Simulation summary

formula  symmetry  method  result
Am6MoO12  R-3  r2SCAN meta-GGA  states at Fermi level with spin-orbit coupling 0.16 per eV per atom
Tl3U3ZrS8  R-3m  r2SCAN+rVV10  states at Fermi level with spin-orbit coupling 0.50 per eV per atom
LaCuAuSi2  I-4m2  r2SCAN meta-GGA  states at Fermi level with spin-orbit coupling 0.26 per eV per atom
Fe2NiIr6  P42/mnm  r2SCAN meta-GGA  states at Fermi level with spin-orbit coupling 0.82 per eV per atom; cohesive energy with spin-orbit coupling 5.85 eV/atom
Hf2Nb4Al3C3  C2/c  r2SCAN meta-GGA  states at Fermi level with spin-orbit coupling 0.31 per eV per atom; cohesive energy with spin-orbit coupling 6.60 eV/atom
Cs3PaPu2Se6  C2/m  r2SCAN+rVV10  states at Fermi level with spin-orbit coupling 0.92 per eV per atom
Au2ZrGe  P4/mmm  r2SCAN meta-GGA  states at Fermi level with spin-orbit coupling 0.28 per eV per atom
Sr12Au5In  Immm  r2SCAN meta-GGA  states at Fermi level with spin-orbit coupling 0.86 per eV per atom
ThAs  Fm-3m  r2SCAN+rVV10  states at Fermi level with spin-orbit coupling 0.62 per eV per atom
CdInSnS4  Imma  r2SCAN meta-GGA  states at Fermi level with spin-orbit coupling 0.35 per eV per atom
Zr3AuP  Cmcm  r2SCAN meta-GGA  states at Fermi level with spin-orbit coupling 0.81 per eV per atom
Ca2PtAu  P21/m  r2SCAN meta-GGA  states at Fermi level with spin-orbit coupling 0.36 per eV per atom
SrPd2SnP  P4/nmm  r2SCAN meta-GGA  states at Fermi level with spin-orbit coupling 0.47 per eV per atom
HfTi4Te10  P-3m1  r2SCAN+rVV10  states at Fermi level with spin-orbit coupling 0.41 per eV per atom
PtCuZnGa  F-43m  r2SCAN meta-GGA  states at Fermi level with spin-orbit coupling 0.27 per eV per atom
Mn2Au6Al  P42/mnm  r2SCAN meta-GGA  states at Fermi level with spin-orbit coupling 0.25 per eV per atom
NiCuSn2  P-3m1  r2SCAN meta-GGA  states at Fermi level with spin-orbit coupling 0.38 per eV per atom
Pt3GeBi2  Cmcm  r2SCAN meta-GGA  states at Fermi level with spin-orbit coupling 0.39 per eV per atom
TiMoPt2  P4/mmm  r2SCAN meta-GGA  states at Fermi level with spin-orbit coupling 0.52 per eV per atom
Mg2Ru2SnGe  P4mm  r2SCAN meta-GGA  states at Fermi level with spin-orbit coupling 0.35 per eV per atom
CaMgAuAl  C2/m  r2SCAN meta-GGA  states at Fermi level with spin-orbit coupling 0.39 per eV per atom
Pt2Ag3Au3  Immm  r2SCAN meta-GGA  states at Fermi level with spin-orbit coupling 0.41 per eV per atom
Zr5Pb3As  P63/mcm  r2SCAN meta-GGA  states at Fermi level with spin-orbit coupling 0.45 per eV per atom
Rh2GeSb  Pmn21  r2SCAN meta-GGA  states at Fermi level with spin-orbit coupling 0.16 per eV per atom